First-principles data

## Pt3 Ti2 in Cmcm
DFT-PBEsol results
bulk modulus B_0: 212 GPa

## Mo1 Nb2 W8(001) surface in C2/m, 20.5 Å film
hybrid DFT (HSE06) results
computed band gap: 0.0 eV

## BaTeS3 in Pnma, (001) surface, 16.5 Å film
PET-MAD-S 1.6 (machine-learned potential) results
surface formation energy: 0.3 J/m2

## ordered Zr0.5Ti0.5N in P4mm
DFT-PBEsol results
average DOS within approximately ±0.4 eV of the Fermi level: 0.395 states/eV per atom

## rhombohedral Al4C3, carbon-site arsenic (5-fold site), 1 in 27
DFT (r2SCAN) results
a: 3.367 Å
c-axis length: 25.17 Å
⟨d_NN⟩ (dopant site, 5-fold coordination): 2.319 Å
relative change in volume per atom: 2.638 %

## In1 Pd2 Sr5 in Fmmm, strontium-site calcium (3-fold site), 1 in 20
DFT-PBEsol results
average DOS within approximately ±0.4 eV of the Fermi level: 0.573 states/eV per atom

## Ba2 Co1 La2 O12 Te2 in R-3, neutral cobalt-on-lanthanum antisite defect, 38-atom cell, from the pure elements
DFT-PBEsol results
E_f: 9.2 eV

## Cu3 Ti1 Zn4 in P4/mmm, copper-site manganese (site 2 of 3), 1 in 12
hybrid DFT (HSE06) results
average DOS within approximately ±0.4 eV of the Fermi level: 0.333 states/eV per atom

## Au4 La1 in I4/mmm
r²SCAN+SOC results
enthalpy of formation: -0.6 eV atom⁻¹

## Pd1 Te2 in Pnma, tellurium-site selenium (site 2 of 2), 1 in 16
DFT (r2SCAN) results
energy of substitution: 0.2 eV

## P4 Pd1 Sr3(100) surface in Immm, 11.5 Å film
DFT-PBEsol results
average DOS within approximately ±0.2 eV of the Fermi level: 0.521 states/eV per atom

## BaNi4Au8 in I4/mmm, neutral O interstitial, 26-atom cell, from the pure elements
r²SCAN+rVV10 results
remark: doubtful: it includes the strain energy of another functional's geometry
E_f: -0.3 eV

## C6 Ta3 Ti2 V1 in P-1, neutral hydrogen interstitial defect, 24-atom cell, from the pure elements
rMS-RPBEl results
remark: doubtful: it includes the strain energy of another functional's geometry
E_f: 1.5 eV

## Ba1 Mg1 O2(100) surface in P4/nmm, 11.8 Å film
PBEsol+D3 results
electron affinity (EA): 1.3 eV

## RuCu2O5 in C2/m, neutral Cu vacancy (5-fold site), 32-atom cell, from the pure elements
hybrid DFT (HSE06) results
remark: doubtful: it includes the strain energy of another functional's geometry
E_f: 1.6 eV

## AcOH in F-43m, (110) surface, 6.2 Å film
hybrid DFT (HSE06) results
electron affinity (EA): 0.8 eV

## Hf1 Mg1 Ni4 in F-43m, neutral nickel vacancy, 24-atom cell
DFT (r2SCAN) results
average DOS within approximately ±0.4 eV of the Fermi level: 0.737 states/eV per atom

## SrPtZn in P63/mmc, Ga substituting for Zn, 1 in 8
DFT (r2SCAN) results
remark: doubtful
energy of substitution: -0.4 eV

## Ca1 Cu1 F5 in C2/c, fluorine-site oxygen (site 1 of 3), 5% O
DFT (r2SCAN) results
remark: not the ground state
a: 8.917 Å
unit-cell parameter b: 6.419 Å
c-axis length: 7.482 Å
⟨d_NN⟩ (dopant site, 2-fold coordination): 1.926 Å
relative change in volume per atom: 0.487 %

## Ca3 Mg4(101) surface in I4/mmm, 3.7 Å film
DFT (r2SCAN) results
mean nearest-neighbour distance: 3.250 Å
slab thickness between the outermost nuclei: 2.469 Å
minimum interatomic distance: 3.145 Å

## Ge1 Ni2 Y1 in P63/mmc
MACE-MPA-0 (machine-learned potential) results
enthalpy of formation: -0.6 eV atom⁻¹

## Sc1 Zn2 in P63/mmc, neutral zinc vacancy (12-fold site), 36-atom cell
DFT (r2SCAN) results
mean radial displacement of the defect's first coordination shell (positive outward): -0.004 Å
largest atomic shift in the host crystal: 0.079 Å

## Co1 Ru1 Y2 in Fm-3m
DFT (r2SCAN) results
lowest zone-centre optic mode frequency (negative when imaginary): 152.2 cm^-1

## Au1 C2 Na1(110) surface in P4/mmm, 10.5 Å film
HSEsol results
computed smallest direct gap: 2.438 eV